Simulation summary

Compound & Space group & System & Theory & Remark & Result \\
\hline
orthorhombic PrRuSn(001) surface & Pnma & Pr termination above Sn & DFT-r2SCAN & - & outer atoms move out from slab middle (Pr) -0.35 Å \\
zinc-blende GaP & F-43m & Te on P's site next to interstitial H & DFT-HSE06 & Te_P–H_i(+2) is lower with its parts further apart; shallow levels aren't counted & highest stable charge 2 e \\
CNb$_2$S MAX phase(10$\bar{1}$1) surface & P6$_3$/mmc & Nb termination above C & DFT-r2SCAN & - & work function 3.5 eV \\
NaCl-type BaS & - & hydrogen interstitial, optimal growth conditions for forming the defect & r2SCAN+rVV10 with HSE06 band edges & - & formation energy with Fermi level in mid gap 1.33 eV \\
Ba2ScSbO6 & Fm-3m & Sb on Sc's site & DFT-HSE06 & further charges may be stable & transition level above valence band (+2/0) 2.90 eV; transition level below conduction band (+2/0) 2.45 eV \\
monoclinic C$_6$H$_4$CuN$_6$O$_2$ & P2$_1$/m & - & r2SCAN+rVV10 & - & layer spacing in the crystal 5.77 Å; shortest contact between layers 2.23 Å \\
rhombohedral Ag$_3$F$_6$Na$_3$O$_6$W$_2$ & R$\bar{3}$ & oxygen on the fluorine site & r2SCAN with HSE06 band edges & further charges may be stable & zero phonon line (electron capture at charge 0) 2.74 eV; relaxation energy (electron capture at charge 0) 0.77 eV; mean phonon energy (electron capture at charge 0) 57 meV; classical barrier to nonradiative capture (electron capture at charge 0) 1.27 eV; emission peak if radiative (electron capture at charge 0) 1.97 eV; emission width at 300 K (electron capture at charge 0) 0.55 eV \\
Si & - & defect pair of the fluorine interstitial and substitutional selenium & DFT-r2SCAN & - & binding energy (positive if they attract) (Se_Si(0) + F_i(+1) → Se_Si–F_i(+1)) 1.36 eV; binding energy (positive if they attract) (Se_Si(+1) + F_i(-1) → Se_Si–F_i(0)) 1.14 eV \\
tetragonal ordered In$_{0.75}$Al$_{0.25}$Sb & I$\bar{4}$2m & antimony on the aluminum site & r2SCAN+rVV10 with HSE06 band edges & - & transition level above valence band (+2/+1) 0.34 eV; transition level below conduction band (+2/+1) 0.49 eV; transition level above valence band (+1/0) 0.67 eV; transition level below conduction band (+1/0) 0.16 eV \\
Ge & - & defect pair of the fluorine interstitial and a single vacancy & DFT-r2SCAN & - & binding energy (positive if they attract) (v_Ge(0) + F_i(+1) → v_Ge–F_i(+1)) 1.52 eV; binding energy (positive if they attract) (v_Ge(-1) + F_i(+1) → v_Ge–F_i(0)) 1.72 eV; binding energy (positive if they attract) (v_Ge(0) + F_i(-1) → v_Ge–F_i(-1)) 1.26 eV; binding energy (positive if they attract) (v_Ge(-1) + F_i(-1) → v_Ge–F_i(-2)) 1.02 eV; binding energy (positive if they attract) (v_Ge(-2) + F_i(-1) → v_Ge–F_i(-3)) 0.67 eV \\
α-ThSi2-type LaSi$_2$(001) surface & I4$_1$/amd & Si termination above La & DFT-r2SCAN & - & work function 4.5 eV \\
h-BN & P63/mmc & vacancy of B next to interstitial H & DFT-HSE06 & v_B can rearrange into a lower defect & binding energy (positive if they attract) (Fermi level at the valence band's top) 1.90 eV; binding energy (positive if they attract) (Fermi level at mid-gap) 4.58 eV; binding energy (positive if they attract) (between neutral defects) 5.52 eV \\
2H-S$_2$W & P6$_3$/mmc & bismuth replacing sulfur & DFT-HSE06 & - & emission width at 300 K (electron capture at charge 0) 0.17 eV \\
hexagonal Al$_3$Ge$_2$NiY$_3$(0001) surface & P$\bar{6}$2m & Y$_3$Ni termination above Al$_3$Ge$_2$ & DFT-r2SCAN & - & work function 3.5 eV \\
cubic C$_6$Mn$_{23}$ & Fm$\bar{3}$m & neutral carbon monovacancy, μ_C at the C-rich limit & DFT-r2SCAN & - & defect formation energy 1.2 eV \\
AgTaS3 & Cmcm & V on Ta's site, in the growth that favours it most & r2SCAN with HSE06 band edges & - & formation energy with Fermi level in mid gap 1.27 eV \\
trigonal ScSiTe$_3$ & P$\bar{3}$1m & scandium monovacancy, optimal growth conditions for forming the defect & r2SCAN+rVV10 with HSE06 band edges & further charges may be stable & formation energy with Fermi level at valence band top (charge +2) 1.65 eV; formation energy with Fermi level at valence band top (charge +1) 1.43 eV; formation energy with Fermi level at valence band top (charge 0) 1.90 eV; formation energy with Fermi level at valence band top (charge -1) 2.49 eV; formation energy with Fermi level at valence band top (charge -2) 3.35 eV; formation energy with Fermi level at valence band top (charge -3) 4.56 eV \\
trigonal AlO$_6$ScTe & P$\bar{3}$1c & aluminum monovacancy & r2SCAN with HSE06 band edges & further charges may be stable & zero phonon line (electron capture at charge -2) 3.26 eV; relaxation energy (electron capture at charge -2) 1.32 eV; mean phonon energy (electron capture at charge -2) 58 meV; lower bound on the Huang Rhys factor (electron capture at charge -2) 23.0; classical barrier to nonradiative capture (electron capture at charge -2) 0.71 eV; emission peak if radiative (electron capture at charge -2) 1.94 eV \\
monoclinic ordered In$_{1.75}$Ga$_{0.25}$O$_3$(110) surface & C2/c & In termination above 3 O, from the bulk band edges & DFT-HSE06 & - & electron affinity 4.8 eV \\
tetragonal AuFe$_2$Pd$_3$(101) surface & P4/mmm & FePd termination above PdAu & DFT-r2SCAN & - & moment within spheres of topmost atoms (Fe) 3.28 μB; moment within spheres of topmost atoms (Pd) 0.28 μB \\
YB12 & Fm-3m & dilute Si solute & DFT-r2SCAN & it replaces B & heat of solution at saturation 1.69 eV; change of volume 8.4 Å³ per solute atom; strongest binding with a neighbouring vacancy 1.87 eV \\
monoclinic CrS$_4$Te & P2/m & - & r2SCAN+rVV10 & - & exfoliation energy 18.8 meV/Å²; exfoliation energy 70 meV/atom; layer states at Fermi level 0.12 per eV per atom; layer band overlap 0.05 eV \\
tetragonal ordered Ba$_{0.0625}$Sr$_{0.9375}$(001) surface & P4/mmm & 2 Sr termination above 2 Sr, 2 Sr, 2 Sr, 2 Sr, 2 Sr and 2 Sr & DFT-r2SCAN & - & work function 2.6 eV \\
Zr$_{0.875}$Ti$_{0.125}$O$_2$ & P2$_1$/c & random alloy & DFT-HSE06 & - & calculated band gap 4.5 eV \\
rhombohedral CoF$_6$Mo(0001) surface & R$\bar{3}$ & 3 F termination above Mo, from the bulk band edges & DFT-HSE06 & - & ionization potential 8.0 eV \\
Sb2S6O21 & P-1 & Te on Sb's site, site 2i at 0.24 0.08 0.74 & DFT-HSE06 & further charges may be stable & transition level above valence band (+1/-1) 3.19 eV; transition level below conduction band (+1/-1) 2.78 eV \\
orthorhombic B$_3$V$_2$ & Cmcm & dilute Si solute & DFT-r2SCAN & it replaces V; with a chemical potential of -1.53 eV for the replaced atom & heat of solution from its element 1.99 eV \\
cubic Sc2O3 & Ia-3 & F on O's site & DFT-r2SCAN & - & transition level above valence band (+1/0) 4.42 eV; transition level above valence band (0/-1) 4.56 eV \\
cubic Cu$_3$Sb$_4$Y$_3$ & I$\bar{4}$3d & tellurium replacing antimony & DFT-HSE06 & - & transition level above valence band (+1/0) 0.63 eV; transition level below conduction band (+1/0) 0.00 eV \\
Ni2NbSn & Fm-3m & (100) surface, ending in half a plane of NbSn over 2 Ni & DFT-r2SCAN & - & surface energy 1.9 J/m² \\
Ag2CdSiSeS3 & Cm & (110) surface, ending in half a plane of Cd over Se, from the bulk band edges & DFT-HSE06 & - & ionization potential 5.7 eV \\
monoclinic AgCdInSe$_3$ & Cm & cadmium on the indium site & r2SCAN+rVV10 with HSE06 band edges & further charges may be stable & unpaired electrons (charge 0) 1; unpaired electrons (charge -1) 0.00 \\